{"compound": "NiPS", "space_group": "P21/c", "system": "(100) surface, 11.0 Å film", "method": "r2SCAN+rVV10", "density of states within about 0.2 eV of the Fermi energy [states/eV per atom]": 0.639}
{"compound": "Sc5GeTe4", "space_group": "I4/m", "system": "(100) facet, 13.7 Å film", "method": "PET-OMat-S (machine-learned potential)", "γ_surf [J m⁻²]": 0.66}
{"compound": "Mg6Pd5Sn", "space_group": "C2/m", "system": "N_i^{×} defect, 24-atom cell, from the pure elements", "method": "PET-OMAD-S (machine-learned potential)", "remark": "doubtful: it relaxed to a cell whose proportions differ from the given one's by over 8%", "E_form [eV]": 0.66}
{"compound": "NbRu2Al", "space_group": "Fm-3m", "system": "Pb_Nb defect, 1 in 8", "method": "PBEsol", "density of states within about 0.4 eV of the Fermi energy [states/eV per atom]": 0.291}
{"compound": "Mg2LaZn4", "space_group": "I4/mmm", "system": "(100) surface, 10.4 Å film", "method": "HSE06", "E_vac − EF [eV]": 4.06}
{"compound": "Ti3Pt2NiSi3", "space_group": "Imm2", "method": "HSE06", "calculated bandgap [eV]": 1.24}
{"compound": "PdNiZnIn", "space_group": "F-43m", "system": "(110) facet, 8.7 Å film", "method": "PBEsol", "density of states within about 0.2 eV of the Fermi energy [states/eV per atom]": 0.508}
{"compound": "Al2MoO6", "space_group": "P42/mnm", "system": "(001) surface, 4.3 Å film", "method": "PBEsol+U", "remark": "doubtful: it includes the strain energy of another functional's geometry", "γ_surf [J m⁻²]": 1.93}
{"compound": "WSi", "space_group": "P4/nmm", "system": "Ge substituting for Si, 1 in 16", "method": "OFR2", "remark": "doubtful: it includes the strain energy of another functional's geometry", "ΔE_sub [eV]": 0.74}
{"compound": "ScZrCoGe2", "space_group": "C2/m", "method": "PET-OMat-S (machine-learned potential)", "bulk elastic modulus [GPa]": 124}
{"compound": "InGa2N2As", "space_group": "P3m1", "system": "(11-20) surface, 3.6 Å film", "method": "HSE06", "calculated Eg (direct) [eV]": 2.870}
{"compound": "RbCrCl3", "space_group": "C2/c", "system": "(100) facet, 12.0 Å film", "method": "HSE06", "remark": "not the ground state", "ionization potential [eV]": 5.25}